Computed values

reaction Ru(CH2CHCH2)2(cod)* → Ru(CH2CHCH2)(CH2CCH2)(cod)* + H* on Ru(0001) precovered with 7.5 NH per nm², 1.59 nm² cell, cod: 1,5-cyclooctadiene by harmonic transition-state theory on r²SCAN+rVV10//rev-vdW-DF2 (remark: the same calculation in rev-vdW-DF2 missed its lab check on clean surfaces' barriers; the layer has a lower arrangement that the search missed; any barrier to entering the layer is left out; may be too fast, as any rise to the separated fragments isn't counted) → common logarithm of the reaction probability per surface collision from the gas phase at 300 °C, layer blocking not included 0.0